Computed values

## bare Si(111), with adatoms and rest atoms (2×2), etch step XeF2(g) → F (on 1 Si) + XeF (on 1 Si) (XeF2 breaking its Xe-F bond), 1.54 nm² cell
r²SCAN+rVV10 results
zero-point contribution to the reaction energy, referenced to the separated reactants and taken to the product: 0.04 eV

## (110) RuAl with 9.0 F nm⁻² on its terrace, etch step *RuF3 + *F → RuF4(g) (the Ru is an adatom, and takes F from the terrace), lateral cell area of 1.00 nm²
r²SCAN+rVV10 results
remark: other bonds change too; r2SCAN+rVV10's magnetism here may be an artefact; the initial surface has a lower form; the open-shell product is less sure
zero-point energy correction to the reaction energy, products separated: -0.05 eV

## a-Al3O3N, reaction Al-O + HCl → Al-Cl + H-O of one molecule with one Al-O bond, single bond of length 1.95 Å chosen for a low saddle-point energy, nearest neighbours 4 O and 1 N for the attacked Al and 3 Al for the leaving O, angles to the bond at the latter 109° and 138°
r²SCAN+rVV10 results
remark: a learned potential made the glass; other bonds change too; the molecule falls apart with no barrier
ZPE correction to the reaction energy (from the gas-phase molecule and pristine glass): 0.17 eV

## Si0.5Ge0.5(100)-(2×1) with its dimer atoms each bearing one H, etch step H(g) → H (on its neighbour Si), with the surface's Ge-Si parted (the first reaction of H• near the Ge-Si back bond of (*Si)2(*SiH)GeH), near the site: one Si atom starts bonded to Si at 2.35, Ge at 2.38, Ge at 2.40, Ge at 2.41 Å, 1.22 nm² cell
r²SCAN+rVV10 results
remark: one random arrangement of the alloy
zero-point contribution to the reaction energy, referenced to the separated reactants and taken to the product: 0.19 eV

## hydroxylated monoclinic HfO2(001), with 7.6 bridging OH per nm², reaction O-H* + O-Si(SiCl3)Cl2* → (O)2Si(SiCl3)Cl* + HCl (later ligand exchange; following O-H* + Si2Cl6 → O-Si(SiCl3)Cl2* + HCl; the grafted Si is bonded to two O and one OH of the surface; SiCl3 = trichlorosilyl), 1.06 nm² cell
r²SCAN+rVV10 results
zero-point energy correction to ΔE, products separated: -0.14 eV

## bare TiN(100) surface, reaction Ta(NMe2)5 → Ta(NMe2)4* + NMe2* (dissociative adsorption), 1.16 nm² slab cell
r²SCAN+rVV10 results
remark: the path was followed in a higher electronic state
ΔE_ZPE of the product state, referenced to the separated reactants: -0.06 eV

## amorphous Zn2SiO4, reaction Zn-O + HCl → Zn-Cl + H-O of one molecule with one Zn-O bond, at one 1.95 Å bond picked as typical, with the attacked Zn bonded to 4 O, and the leaving O to 1 Si and 2 Zn at angles of 109° and 135° to the bond
r²SCAN+rVV10 results
remark: a learned potential made the glass; other bonds change too; the molecule falls apart with no barrier
ZPE correction to the reaction energy (from the gas-phase molecule and pristine glass): 0.16 eV

## a-MgSiO3, reaction Si-O + H2 → Si-H + H-O of one molecule with one Si-O bond, for cleavage of an individual 1.65 Å Si–O bond chosen for a low-lying transition state, target Si bearing 4 O, departing O shared by 1 Si and 2 Mg at 93° and 113° to that bond
r²SCAN+rVV10 results
remark: a learned potential made the glass; other bonds change too
ZPE correction to the reaction energy (from the gas-phase molecule and pristine glass): 0.24 eV

## bare TiO2 anatase (001), etch step *TiCl + HCl(g) → *TiCl-Cl + H (on 1 O) (HCl splitting its H-Cl bond; once the site has reacted with 1 HCl), lateral cell area of 1.28 nm²
r²SCAN+rVV10 results
remark: other bonds change too; the product isn't quite the equation's; the surface is metastable, as it has a lower form
zero-point contribution to the reaction energy, referenced to the separated reactants and taken to the product: 0.10 eV

## otherwise clean Ge(001)-2×1, reaction I* + H* → HI(g) (recombinative desorption) at neighbouring atoms of two dimers in one row (Ge-I and Ge-H), 2.56 nm² cell
r²SCAN+rVV10 results
zero-point vibrational energy (ZPVE) correction to the reaction energy for forming the separated products: -0.08 eV

## a-Nb2O5, reaction Nb-O + CH3OH → Nb-OCH3 + H-O of one molecule with one Nb-O bond, breaking one 3.39 Å bond, chosen for its low saddle-point energy, between an attacked Nb with 5 O ligands and a leaving O linking 2 Nb at 113° and 134° to the bond
r²SCAN+rVV10 results
remark: a learned potential made the glass; other bonds change too; the attacked bond doesn't fully break; counted from a lower form of the glass
ZPE correction to the reaction energy (from the gas-phase molecule and pristine glass): 0.09 eV

## a-LaAlO3, reaction La-O + H2 → La-H + H-O of one molecule with one La-O bond, for one 2.79 Å bond chosen for a low-energy transition state, attacked La bonded to 6 O, leaving O bonded to 4 La at 87°, 127° and 130° to that bond
r²SCAN+rVV10 results
remark: a learned potential made the glass; other bonds change too; the attacked bond doesn't fully break
ZPE correction to the reaction energy (from the gas-phase molecule and pristine glass): 0.23 eV

## slab of GaN(10-10) with one NH2 adsorbed at each top-layer Ga site and one H at each top-layer N site, etch step *NH + HI(g) → I (held as an anion, near the surface but with no covalent bond to it) + *NH-H (HI splitting its H-I bond), periodic slab with a lateral area of 0.99 nm²
r²SCAN+rVV10 results
remark: other bonds change too
vibrational zero-point correction to the product energy with respect to the infinitely separated reactants: 0.18 eV

## Ru(10-10) with 1.1 Br/nm² on the terrace, etch step *Ru + *Br → RuBr(g) (the Ru is an adatom, and takes Br from the terrace), lateral cell area of 0.92 nm²
r²SCAN+rVV10 results
remark: another form of the site takes a further ligand with no barrier; r2SCAN+rVV10's magnetism here may be an artefact; the open-shell product is less sure
zero-point energy correction to the reaction energy, products separated: -0.04 eV

## Si3N4 (amorphous, surface NH2: 4.3 nm⁻², surface NH: 4.3 nm⁻²), etch step (*N)2(*NH)Si(NH2) + HF(g) + HF(g) → (*N)2SiF(NH2)···*NH2 + HF(g) (HF adding across the Si-N back bond (to *NH), with a second HF as the proton's relay), reactive Si, pre-reaction Si–N bond lengths 1.71, 1.71, 1.81, 1.85 Å, 1.16 nm² supercell
r²SCAN+rVV10 results
remark: its edge-sharing tetrahedra may be unusually reactive; one patch of a glass that a learned potential made; one site of one small amorphous model; other bonds change too; the surface is metastable, as it has a lower form
zero-point correction ΔE_ZPE to the energy of reaction from isolated reactants to isolated products: 0.14 eV

## uncovered Ta(110) surface, reaction Cl* + H* → HCl (ligand's removal by adsorbed hydrogen; following HCl → Cl* + H*), 1.23 nm² slab cell
r²SCAN+rVV10 results
zero-point vibrational energy (ZPVE) correction to the reaction energy for forming the separated products: -0.04 eV